First-principles data

## InAl₂P₃, (010)-oriented film, roughly 12 Å in thickness, a {110} face of the cubic parent, outermost phosphorus substituted with nitrogen
PBE+D3(BJ) results
calculated bandgap energy: 0.54 eV

## Hf2ZrTi2N5 (space group I4/mmm)
PET-MAD-S 1.6 (machine-learned potential) results
elastic modulus C44: 100.9 GPa
Poisson's ratio (Voigt–Reuss–Hill average): 0.251
speed of sound (longitudinal, polycrystalline): 6.664 km/s
transverse elastic wave velocity in the polycrystal: 3.841 km/s
Debye characteristic temperature from elastic data: 570.1 K

## InGa₂Sb₃ (11-20) (space group P3m1, No. 156), d_slab = 6.6 Å
PET-OMat-S (machine-learned potential) results
E_surf: 0.40 J/m²

## Hf₂NbN₃ (space group P-3m1, No. 164)
DFT-PBE results
D(E) averaged from about 0.4 eV below to about 0.4 eV above EF: 0.340 states/eV per atom

## RbAu (space group Pm-3m, No. 221), substitutional Zn impurity at the Au site (Zn_Au), 1-in-16 replacement
RPBE results
remark: doubtful: it includes the strain energy of another functional's geometry
ΔE_sub: 0.89 eV

## β-Si₃N₄ (0001) (space group P6₃/m, No. 176), d_slab = 7.3 Å
DFT-PBE results
mean nearest-neighbor separation: 1.686 Å
extent of the slab's atomic coordinates along the surface normal: 6.410 Å
minimum distance between any two atoms: 1.612 Å

## Cd₃SSe₂ (space group I-4m2, No. 119)
DFT-PBE results
calculated direct band gap: 0.624 eV

## rock-salt LiCl (001) (space group Fm-3m, No. 225), d_slab = 7.6 Å
DFT (LDA) results
E_surf: 0.26 J/m²

## Ag₂Cd (100) (space group Immm, No. 71), d_slab = 9.1 Å
DFT-PBEsol results
calculated bandgap energy: 0.00 eV

## Sc₂VN₃ (space group P-3m1, No. 164)
DFT-PBEsol results
remark: doubtful: it includes the strain energy of another functional's geometry
enthalpy of formation: -1.79 eV atom⁻¹

## LaYO₃ (010) (space group C2/m, No. 12), d_slab = 7.6 Å
DFT-PBEsol results
electron affinity χ: 1.39 eV

## YInGa₂N₄ (space group I-4, No. 82), substitutional Ca impurity at the Y site (Ca_Y), 1-in-4 replacement
DFT-PBEsol results
net spin magnetisation per cell: 1 Bohr magnetons
maximum local spin moment: 0.165 Bohr magnetons

## La₄S₅O (010) (space group Cm, No. 8), d_slab = 6.4 Å
DFT-PBE results
E_surf: 0.66 J/m²

## CoCuAl (110) (space group F-43m, No. 216), d_slab = 5.9 Å
DFT-r2SCAN results
remark: doubtful
electron work function: 4.30 eV

## CuTaS₃ (001) (space group Pnma, No. 62), d_slab = 17.5 Å
DFT-HSE06 results
E_vac − E_VBM: 6.16 eV

## GeBi2Sb2Se7 (space group P3m1), Ti substituting for Sb (site 2 of 2), 1 in 6
DFT (LDA) results
remark: doubtful: the moment doesn't fit the electron count, so bands are partly filled on this k-mesh
net spin magnetisation per cell: 0.790 Bohr magnetons
maximum local spin moment: 0.778 Bohr magnetons